DFT results

r2SCAN meta-GGA gives an O atom (neighbours Ga at 1.93 Å (which has 4 O), Zn at 2.01 Å (4 O), Zn at 2.08 Å (4 O), In at 2.18 Å (5 O); 2.56 Å from the defect) at an O vacancy holding two H (charge 0; as two H on metals; the missing O was bonded to 3 In and 1 Ga; nearest metals Ga at 1.9 Å, In at 2.3 Å, In at 2.4 Å, In at 2.8 Å and In at 3.6 Å) in amorphous InGaZnO4 of low density (5.53 g/cm³) (remark: not checked against measurements; a learned potential made the glass; includes a lasting rearrangement of the glass; with the core hole its sign may differ) an O 1s binding energy shift without final-state effects, relative to the O average in the defect-free film of -0.18 eV and a defect-induced initial-state shift in the O 1s binding energy of the same atom of -0.80 eV.